Calculated properties

Formula & Space group & Case & Theory & Isotropic hyperfine parameter a for ¹¹B [MHz] & A_dip(¹¹B) (A∥ = A_iso + 2A_dip) [MHz] & ¹¹B nuclear quadrupole coupling eQV_zz/h [MHz] & ∫(ρ↑ − ρ↓) dV over the atom's Voronoi cell [electrons] \\
\hline
boron nitride & F-43m & substitutional chromium on the boron site (Cr_B), charge 0, spin 3/2, about C2v symmetry, nucleus: B with 4 N at 1.53 to 1.58 Å, 2.6 Å from the atom with the most spin, mean of 2 alike & PBEsol on HSE06 geometries & 5.64 & 1.26 & 0.23 & 0.015 \\